Simulation summary

crystal, symmetry, system, functional, remark, log₁₀ c_v for 50% N trapping at 100 °C (c_v in vacancies per host atom), log₁₀ c_v for 50% N trapping at 400 °C (c_v in vacancies per host atom), log₁₀ c_v for 50% N trapping at 800 °C (c_v in vacancies per host atom)
niobium trialuminide, "I4/mmm, No. 139", V_Nb–N complex, RPBE on rescaled r2SCAN geometries, not checked against measurements, -17.6, -10.1, -6.6